Task: estimate the PBE0-D3(BJ)/SMD//B3LYP-D4 result for the aqueous cleavage of the Si-O bond of Si(OH)3-OGe(OH)3 (a cluster model of SiGe's oxide) by HO2⁻ (keeping its O-O bond) (3 further explicit waters, etchant at 1 mol/L, associative path) (remark: this method missed its lab check).
Answer: G(reactant complex) − G(separated reactants) at 25 °C -25.1 kJ mol⁻¹, Gibbs free energy change at 25 °C from the separated reactants to transition state 1 (Si-O bond-forming step) 17.8 kJ mol⁻¹, G(adduct intermediate) − G(separated reactants) at 25 °C 2.7 kJ mol⁻¹, Gibbs free energy change ΔG on going from the separated reactants to the second TS (Si–O scission) at 25 °C 33.9 kJ mol⁻¹ and product-complex free energy at 25 °C, referenced to the free reactants -10.6 kJ mol⁻¹

Task: estimate the r²SCAN+rVV10 result for MeOH adsorbed on AlN(10-10), with one F on each top Al and one H on each top N (adsorbed without dissociation, 1.08/nm²).
Answer: Bader net charge on the adsorbed molecule or its fragments 0.03 e and ΔE_vac on adsorption -0.71 eV

Task: estimate the transition-state theory on PBEsol with r²SCAN+rVV10's prefactor result for an isolated Zn adatom at the B-type step (triangular microfacet) on Al(111) (remark: the same calculation in r2SCAN+rVV10 missed its lab check on barriers; the prefactor is assumed, and may be tenfold off; only a scale, as the barrier is under 3 kT).
Answer: exchange rate per path for step descent at 25 °C 1.3e+12 s⁻¹, exchange rate per path for step descent at 100 °C 1.4e+12 s⁻¹, exchange rate per path for step descent at 250 °C 1.5e+12 s⁻¹ and exchange rate per path for step descent at 400 °C 1.6e+12 s⁻¹

Q: What does DFT-LDA give for a bilayer of GaSe-type Ga2SSe (S-Ga-Ga-Se from the bottom) on PtSe2 sliding from AbC AbbA to AbC BccB stacking (stacking notation starts at the bottom, capitals mark anions, common in-plane lattice imposed on the layers) (remark: not checked against measurements)?
A: The peak interlayer shear stress (out of AbC AbbA stacking) is 581 MPa.

Q: What does RPBE ΔSCF on r²SCAN+rVV10 geometries give for a surface O atom (bonded to Ir, and to W of the adsorbate; 0.8 Å above the adsorbate-free surface's top heavy atom) beside intact adsorbed WOCl4 on Ir(111), with a quarter layer of O in fcc hollows (2×2) (coverage 0.98 per nm²) (remark: its lab check passed, but had no case like this; partly dissociated, with a bond stretched by over 18%; at best metastable, as a reacted form is lower; a bond of the surface opens)?
A: The O 1s binding energy (referenced to the Fermi level, calibrated to one measured line) is 530.03 eV.

Q: What does r²SCAN + harmonic transition-state theory give for C hopping between interstitial positions in nickel monosilicide (NiSi) (Pnma) (along [100], the fastest diffusion direction) (remark: not checked against measurements; one hop wasn't confirmed by a DFT saddle, so a barrier may be higher; reaching this path from the most stable site may cost more)?
A: The log10 diffusivity (m²/s, T = 100 °C) is -19.6, the log10 diffusivity (m²/s, T = 400 °C) is -13.7, the log10 diffusivity (m²/s, T = 800 °C) is -11.0, the activation energy for diffusion from the Arrhenius slope at 400 °C is 0.97 eV and the base-10 logarithm of the Arrhenius prefactor for diffusion in m²/s at 400 °C is -6.4.

Task: estimate the HISS result for C_Si near the SiO2/4H-SiC polar-face interfaces (model 3) (4.1 Å into the amorphous SiO2 from interface 1, the Si face, (0001), of 4H-SiC against SiO2, at a site bonded to 4 O, Fermi level at the VBM of 4H-SiC, against graphite and Si) (remark: one site in one model; includes a wider rearrangement of the stack; not checked against measurements).
Answer: E^f (q = 0) 6.00 eV

Task: estimate the RPBE//rev-vdW-DF2 result for Si3H8* → SiH3SiHSiH3* + H*, Co/Si-terminated CoSi(100), 3.2 Me-amd nm⁻² precoverage (1.56 nm² cell, Me-amd: N,N'-dimethylacetamidinate) (remark: not checked against measurements; it may split as it lands; the layer rearranges into a lower form than its reference; the layer has a lower arrangement that the search missed).
Answer: energy of reaction with all species adsorbed separately 1.15 eV

Q: What does r²SCAN with semicore states give for an O atom (bonded to 3 Ga at 1.80 to 1.96 Å) in amorphous Ga2O3 (defect-free, quenched sample 5) (remark: such values missed their lab check; a learned potential made the glass)?
A: The oxygen-17 quadrupolar coupling C_Q is 5.52 MHz.

Q: What does HSE give for Cd on the Ge site in rutile germania (overall spin moment 1 μB when the defect charge is -1, 0 μB when it is -2) (remark: such values missed their lab check)?
A: The emission bandwidth at 0 K for electron capture by a center of charge -1 is 0.58 eV and the emission linewidth at 0 K for hole capture by the -2 charge state is 0.54 eV.

Q: What does DD-r²SCAN give for Cd on Ga's site next to F on N's site in wurtzite GaN (P63mc) (in its lowest form at each charge) (remark: not checked against measurements)?
A: The algebraically smallest eigenvalue of Pij, the elastic dipole tensor, in the -1 charge state with EF at the valence-band edge (positive if the crystal expands) is 9.1 eV, the middle of the three eigenvalues of the elastic dipole P, charge state q = -1, Fermi level pinned at the VBM, P > 0 for expansion is 12.7 eV and the elastic dipole tensor, max. principal value (q = -1, EF at VBM, > 0 for expansion) is 24.4 eV.

Q: What does rev-vdW-DF2 give for an ordered monolayer of the phosphonic acid C7H9O3P (R-PO(OH)2 → RPO3H* + ½ H2, R = benzyl) on (110) face of bare tantalum (molecular coverage 3.72 nm⁻², 2 per periodic cell) (remark: not checked against measurements)?
A: The reaction energy per molecule relative to the uncoated surface and gas-phase molecules (negative = favorable) is -3.53 eV, the reaction energy per unit area relative to the uncoated surface and gas-phase molecules (negative = favorable) is -13.1 eV/nm² and the work function of the unfunctionalized surface is 4.98 eV.

Task: estimate the RPBE//r²SCAN+rVV10 result for initially bare monoclinic ZrO2(-111), after adsorbing 3.0 HF per nm² (1.33 nm² cell) (remark: a rebuilt layer, which a real surface needn't reach).
Answer: ΔV_vac relative to the unmodified surface, referenced to the bulk-like potential in the slab interior -0.18 eV

Q: What does HSE give for O vacancy near the amorphous ZrO2/amorphous SiO2 interface (5.6 Å from interface 2 in a-SiO2, coordinated by 2 Si) (remark: one site in one model)?
A: The net spin moment of the cell at charge +2 is 0.00 μB and the minimum Si–Si distance across the vacancy (q = +2) is 4.17 Å.

Q: What does r²SCAN give for Ca on Hf's site next to W on Hf's site in monoclinic HfO2 (P21/c) (charge 0, atom: Ca with 7 O at 2.19 to 2.42 Å, part of the defect)?
A: The ground-state Bader charge of Ca is 1.57 e.

Task: estimate the r²SCAN+rVV10 result for the reaction Ga(Me2amd)3* → Ga vacancy + Ga(Me2amd)3(g) (Me2amd = N,N'-dimethylacetamidinate) at a top Ga atom (originally bonded to 5 F) on GaF3(01-12) at its fivefold site (2.01 nm² cell) (remark: not checked against measurements; a state may be metastable).
Answer: desorption energy of the volatile etch product 4.57 eV

Task: estimate the BEEF-vdW + harmonic transition-state theory on rescaled rev-vdW-DF2 geometries and vibrations result for outward hopping of F at the Si termination of IrSi(011) (in the b < a < c setting, the most weakly bound of 4 F adatoms per cell (5.1 nm⁻²), from its most stable site up to 2.15 Å beneath the surface to its most stable site on the surface, the others remaining adsorbed) (remark: not checked against measurements; a host atom moved far off its site; a lower route may have been missed).
Answer: rate constant at 200 °C expressed as log₁₀(k/s⁻¹) -4.6, rate constant at 300 °C expressed as log₁₀(k/s⁻¹) -1.6 and rate constant at 400 °C expressed as log₁₀(k/s⁻¹) 0.5

Task: estimate the r²SCAN on r²SCAN+rVV10 geometries result for the adsorbed product of the step H2O → OH* + H* (H2O dissociates at a bond to H) on clean (111) surface of silver (coverage = 0.87/nm2) (remark: the product may have lower forms).
Answer: work function Φ of the adsorbate/substrate system 4.28 eV

Q: What does HSE06 on r²SCAN geometries give for a Zn atom (bonded to 4 O; 3.76 Å from the defect) at interstitial H (charge -1; as a hydroxyl; nearest metals Zn at 2.3 Å, Zn at 2.5 Å, Zn at 2.5 Å, Zn at 2.6 Å and Ga at 2.9 Å) in a-InGaZnO (In:Ga:Zn = 1:1:4) (remark: such values missed their lab check; a learned potential made the glass; it may ionize in a larger cell; metals trap two of the electrons, and in HSE06 such forms are almost never as stable as charge +1; includes a lasting rearrangement of the glass)?
A: The C_Q (e²qQ/h) of ⁶⁷Zn is -21.5 MHz.

Q: What does LAK on r²SCAN geometries give for a Zn atom (bonded to 4 O; 3.58 Å from the defect) at an O vacancy holding one H (charge -1; as H on metal; the missing O was bonded to 2 Ga and 1 Zn; nearest metals Ga at 1.4 Å, Ga at 2.0 Å, Zn at 2.0 Å, Ga at 3.3 Å and Ga at 3.5 Å) in non-crystalline Ga-Zn oxide of metal composition Ga:Zn = 1:1 (remark: such values missed their lab check; a learned potential made the glass; metals trap two of the electrons; includes a lasting rearrangement of the glass)?
A: The C_Q (e²qQ/h) of ⁶⁷Zn is 27.2 MHz.

Q: What does RPBE on rescaled r²SCAN geometries give for a free-standing 1.12 nm thick (101) film of Mo2N (I41/amd) (18 atomic layers, both faces Mo-terminated and cut 0.94 Å above the next Mo/N layer, 300 K, current along [010]) (remark: not checked against measurements)?
A: The ballistic conductance divided by width (Gb/W) is 6.14 G₀/nm, the ballistic Landauer conductance per cross-sectional area G/A is 0.420 ×10¹⁵ S/m², the ballistic conductance per area normalized to the bulk value is 0.455 and the σ/σ_bulk in the constant relaxation time approximation with τ = τ_bulk is 0.273.

Task: estimate the HSE06 on r²SCAN geometries result for a Ga atom (bonded to 3 O and 1 H; to 4 O without the defect; 1.69 Å from the defect) at interstitial H (charge -1; as H on metal; nearest metals Zn at 1.7 Å, Ga at 1.7 Å, Ga at 3.2 Å, Ga at 3.3 Å and Ga at 3.4 Å) in non-crystalline Ga-Zn oxide of metal composition Ga:Zn = 2:1 (remark: such values missed their lab check; a learned potential made the glass; usually not the lowest form at this charge; includes a lasting rearrangement of the glass).
Answer: gallium-71 quadrupolar coupling C_Q 25.1 MHz

Q: What does HISS give for an N vacancy with added H near the Al2O3/GaN(0001) interface (in the GaN, 1.5 Å away from interface 1 with Al2O3, gallium face (0001)) (remark: one site in one model; one charge is only metastable; includes a wider rearrangement of the stack; its depth differs with its charge; the same calculation in HSE06 missed its lab check)?
A: The 0/-2 CTL relative to the GaN VBM is 4.08 eV and the -1/-2 CTL relative to the GaN VBM is 4.09 eV.

Task: estimate the RPBE//r²SCAN+rVV10 result for the etch step (*N)2(*NH)Si(OH) + HF(g) + NH3(g) → (*N)(*NH)SiF(OH) + *NH + NH3(g) (HF breaking the Si-N back bond (to *N), with NH3 as the proton's relay) on (0001) face of beta-Si3N4 carrying 6.0 OH and 6.0 NH groups per square nanometer (in-plane cell area of 1.50 nm²) (remark: r2SCAN+rVV10 missed its lab check on barriers; a higher saddle may lie on the way; the saddle covers only a later part of the step; the surface is metastable, as it has a lower form).
Answer: transition state energy ETS referenced to the free reactants 0.87 eV

Task: estimate the optB88-vdW//rev-vdW-DF2 result for scission of surface-bound SiH3SiHSiH2 into surface-bound SiH2SiH and SiH3 on the Co/Si termination of CoSi2(110) (remark: not checked against measurements).
Answer: energy of reaction with all species adsorbed separately -0.86 eV

Q: What does a mean-field microkinetic model on rev-vdW-DF2 (worse than guessing on published processes) give for thermal ALD TiSi2 on an Si-terminated C49-TiSi2 (021) substrate (a < c < b axis convention), with a TiF4 dose followed in turn by Si2Cl6 and H2 doses (doses: 10 Pa for 2 s then 100 Pa for 10 s then 100 Pa for 10 s, with 5 s purges) (remark: this model missed its lab check; some by-products' volatility is assumed; no growth of TiSi2; that may be false, as this functional puts deposition too far uphill; not yet steady)?
A: The net growth per cycle (GPC) of Si at 200 °C is 0.00 atoms/nm² and the net growth per cycle (GPC) of Ti at 200 °C is 0.00 atoms/nm².

Task: estimate the r²SCAN+rVV10//rev-vdW-DF2 result for NH3 adsorbed on Mo(110) precovered with 2.3 acac per nm² (1.75 nm² cell, acac: acetylacetonate) (remark: the same calculation in rev-vdW-DF2 missed its lab check on clean surfaces; the layer has a lower arrangement that the search missed).
Answer: energy of adsorption (negative = exothermic) -1.05 eV

Task: estimate the r²SCAN+rVV10 result for a shorted FeCAP made of (001)-oriented Pca21 Hf0.5Zr0.5O2 and Mo(110) electrodes (film of 8 cation layers, cation-ordered alloy, lattice-matched bcc Mo, sharp interfaces and one domain, cubic fluorite as the P = 0 reference, first metal plane of the top electrode made of Nb, P up, toward the top interface) (remark: not checked against measurements).
Answer: zero-field Pz of the mid-film structure (cubic fluorite reference) 50.8 μC/cm², electric flux density at the center of the film 49.8 μC/cm², out-of-plane lattice strain in the center of the film relative to bulk under the same in-plane strain -0.1 % and mean bulk cation–anion polar displacement along the out-of-plane direction 0.29 Å

Q: What does r²SCAN+rVV10 give for the reaction OH(surface) + 1/2 Cl2(g) → Cl(surface) + 1/2 O2(g) + 1/2 H2(g) on Ge(100)-(2×1):H,OH (one OH and one H per dimer, every OH on the same side of the row) after substituting Cl for 2.3 OH per nm² (cell area 1.28 nm²) (remark: this method missed its lab check on metals)?
A: The mean energy change of the reaction on going from zero to this coverage is 0.92 eV.

Task: estimate the HSE result for Pca21-phase Hf0.5Zr0.5O2 doped with 12.5% Gd and 6.25% Si (cation-site basis) and containing 3.12% compensating O vacancies (O-site basis) (0 GPa, Hf13Zr13Gd4Si2O62 quasirandom supercell, single configuration, single domain, 1-axis on the long axis, 3-axis on the polarization vector as defined from cubic fluorite) (remark: not checked against measurements; the polar phase is strongly distorted; a more distorted form of the stress-free polar phase is lower).
Answer: d33 -3.4 pm/V, d31 -6.8 pm/V, d32 -0.9 pm/V, d15 -0.9 pm/V, d24 6.5 pm/V and d33,f (clamped film, along c) -5.07 pm/V

Q: What does rev-vdW-DF2 give for the band of the symmetric Si-C stretch of CH3 bonded to Si (mixed with the motion of the slab's own bonds; symmetric Si-O stretch of O bonded to two Si; one mode per cell) at the reacting site after the step O-H* + SiMe3(OEt) → O-SiMe2(OEt)* + CH4 on low-cristobalite SiO2(101) (single-silanol coverage: 4.9 nm⁻²) (simulation cell of 1.6 nm²) (remark: such values missed their lab check in r2SCAN+rVV10; the product may have lower forms; less sure, as it couples to atoms that were held)?
A: The harmonic vibrational frequency is 590 1/cm.

Q: What does HSE06 on r²SCAN geometries give for an O atom (bonded to 3 Ga; 2.77 Å from the defect) at an O vacancy holding one H (charge -1; as H on metal; the missing O was bonded to 3 Ga and 1 Zn; nearest metals Ga at 1.6 Å, Ga at 1.7 Å, Ga at 2.3 Å, Zn at 2.6 Å and Ga at 3.4 Å) in non-crystalline Ga-Zn oxide of metal composition Ga:Zn = 5:1 (remark: such values missed their lab check; a learned potential made the glass; metals trap two of the electrons)?
A: The oxygen-17 quadrupolar coupling C_Q is 6.26 MHz.